Computed values

HSE06 predicts that the (110) surface of RuPdZnGa (space group F-43m) (8.5 Å film) (remark: doubtful: it includes the strain energy of another functional's geometry) has a surface energy σ of 1.75 J m-2.
LDA gives the (110) surface of LaOH (space group F-43m) (6.0 Å film) (remark: doubtful: it includes the strain energy of another functional's geometry) a surface energy σ of 0.99 J m-2.
HSE12s predicts that the (001) face of La2 Mg1 (space group Cmcm, orthorhombic) (d_slab = 14.3 Å) (remark: doubtful: it includes the strain energy of another functional's geometry) has a surface energy σ of 0.77 J m-2.
PBEsol predicts that the (112̄0) face of Au4 In2 Sb1 (space group R3̄m, rhombohedral) (d_slab = 9.0 Å) has a surface energy σ of 0.61 J m-2.
vdW-DF3-opt2 gives the (110) face of As1 Mg1 Pt1 (space group F4̄3m, cubic) (d_slab = 6.4 Å) (remark: doubtful: it includes the strain energy of another functional's geometry) a surface energy σ of 1.06 J m-2.
HSE06 predicts that the (010) face of C2 Hf2 Ti1 (space group C2/m, monoclinic) (d_slab = 9.2 Å) (remark: doubtful: it includes the strain energy of another functional's geometry) has a surface energy σ of 1.79 J m-2.
optB88-vdW predicts that the (110) surface of Ca2PtPd (space group Fm-3m) (4.9 Å film) has a surface energy σ of 0.93 J m-2.
MACE-MPA-0 (machine-learned potential) predicts that the (100) surface of In3SbTe2 (space group Immm) (6.5 Å film) has a surface energy σ of 0.28 J m-2.
PBEsol predicts that the (101̄1) face of Cr2 O6 Y1 (space group P3̄1m, trigonal) (d_slab = 12.7 Å) has a surface energy σ of 0.64 J m-2.
r2SCAN+SOC gives the (110) face of Nb1 Zn5 Zr4 (space group P4/mmm, tetragonal) (d_slab = 4.8 Å) (remark: doubtful: it includes the strain energy of another functional's geometry) a surface energy σ of 1.82 J m-2.
HSE06 predicts that the (110) face of Au2 Mg1 Sc3 (space group P4/mmm, tetragonal) (d_slab = 9.7 Å) (remark: doubtful: it includes the strain energy of another functional's geometry) has a surface energy σ of 1.18 J m-2.
BLYP predicts that the (101) face of Pt4 Rh1 Ta5 (space group P4/mmm, tetragonal) (d_slab = 11.1 Å) (remark: doubtful: it includes the strain energy of another functional's geometry) has a surface energy σ of 1.70 J m-2.
MEAM (force field) gives the (001) face of Co1 Cr3 (space group Cmcm, orthorhombic) (d_slab = 6.0 Å) a surface energy σ of 1.92 J m-2.
PBEsol predicts that the (110) surface of RuIr4 (space group I4/m) (12.8 Å film) has a surface energy σ of 3.67 J m-2.
r2SCAN predicts that the (110) face of Ni2 Sc1 Zr1 (space group Fm3̄m, cubic) (d_slab = 4.5 Å) has a surface energy σ of 1.37 J m-2.
HSE12s predicts that the (001) face of Ni3 Rh2 (space group Immm, orthorhombic) (d_slab = 19.2 Å) (remark: doubtful: it includes the strain energy of another functional's geometry) has a surface energy σ of 0.61 J m-2.